First-principles data

Q: What does r²SCAN molecular dynamics give for the recoil ejection of F from the surface of MgO(100) with 2 F substituted for each O at 0.7 per nm², from the bare surface (1.41 nm² slab at 0 K, F launched at 15.3 eV along the outward normal from 1.86 Å below the top atom, 5 bonds to substrate Mg, single run)?
A: The restoring force F acting on the recoiling F atom at 4.37 fs is 3.95 eV/Å, the restoring force F acting on the recoiling F atom at 9.06 fs is 6.43 eV/Å, the restoring force F acting on the recoiling F atom at 13.37 fs is 4.44 eV/Å, the restoring force F acting on the recoiling F atom at 19.73 fs is 2.68 eV/Å, the restoring force F acting on the recoiling F atom at 25.43 fs is 2.35 eV/Å and the restoring force F acting on the recoiling F atom at 32.48 fs is 1.93 eV/Å.

Q: What does r²SCAN molecular dynamics give for the recoil ejection of F from the surface of amorphous HfO2 with 6.7 OH per nm², then modified (added HF: 0.8 per nm²) (individual trajectory of fluorine recoiling perpendicularly outward from 0.48 Å below the slab's highest atom, initial kinetic energy 8.904 eV, 1 F–Hf bond to the surface, 0 K, 1.19 nm² cell) (remark: the fragment may still share charge with the slab where its flight was stopped; a learned potential made the glass)?
A: The restoring force F acting on the recoiling F atom at 5.79 fs is 2.64 eV/Å, the restoring force F acting on the recoiling F atom at 12.06 fs is 2.22 eV/Å, the restoring force F acting on the recoiling F atom at 17.75 fs is 1.76 eV/Å, the restoring force F acting on the recoiling F atom at 25.09 fs is 1.38 eV/Å, the restoring force F acting on the recoiling F atom at 33 fs is 1.06 eV/Å and the restoring force F acting on the recoiling F atom at 39.98 fs is 0.83 eV/Å.